Calculated properties

When Mg1 Pb2 S3 (Immm) is calculated with PET-OMAD-S (machine-learned potential), the polycrystalline shear modulus in the Voigt-Reuss-Hill approximation is 32.04 GPa, the modulus of elasticity (Hill average) is 81.24 GPa, the VRH Poisson's ratio is 0.268, the longitudinal wave speed c_L in a polycrystal is 3.964 km s⁻¹, the polycrystalline transverse sound velocity is 2.233 km s⁻¹ and the Θ_D (elastic) is 259.9 K.